Simulation summary

PtNaRbH2 (R3m) by EV93 (remark: doubtful) -> hole mass (harmonic mean over directions) 2.675 m_e
ZnAgCuSiS4 (I-4) by DFT (PBEsol) -> hole mass (harmonic mean over directions) 0.455 m_e, shear modulus (Hill average) 28.40 GPa, Young's modulus (Hill average) 76.44 GPa, elastic constant C11 106.7 GPa, elastic constant C12 69.67 GPa
Al2AgO3Br (Cm) by HSE12 (remark: doubtful) -> hole mass (harmonic mean over directions) 0.605 m_e
Cu2Mg2Ca3As4 (P-3m1) by vdW-DF-cx -> hole mass (harmonic mean over directions) 0.119 m_e